Simulation summary

cubic Pd3Ru in Pm-3m, cubic was studied in PBEsol+SOC, where its density of states within about 0.2 eV of the Fermi level equals 1.566 states/eV per atom.

WMoGeSi3 in P4mm was studied in optB88-vdW, where its density of states within about 0.2 eV of the Fermi level equals 0.114 states/eV per atom.

Within r2SCAN-L, monoclinic AgPd5 in C2/m, monoclinic is found to have a density of states within about 0.2 eV of the Fermi level of 1.681 states/eV per atom.

Within LDA, L21 GaMnCo2 is found to have a density of states within about 0.2 eV of the Fermi level of 0.533 states/eV per atom, a mean Fermi velocity of 1.981 10⁵ m/s, a spin polarisation near the Fermi level of 83.05 %, a largest spin moment on one atom of 2.506 μB and an energy relative to the P4/mmm (form 1) structure of -68.46 meV/atom. As measured, it has an ordered moment of 3 μB (L21, for Mn).